| Compound | System | Theory | Remark | Isotropic component of the aluminum-27 hyperfine interaction [MHz] | ²⁷Al anisotropic hyperfine constant b (A∥ = a + 2b) [MHz] |
|---|---|---|---|---|---|
| α-Al2O3 | As substitutional on Al (AsAl), charge +1, spin 1/2, about C3 symmetry, nucleus: Al with 6 O at 1.82 to 1.99 Å, 2.86 Å from the atom with the most spin, mean of 3 alike | PBEsol on HSE06 geometries | this charge is never the stable one; the isotropic part lacks core polarization | -4.29 | 0.39 |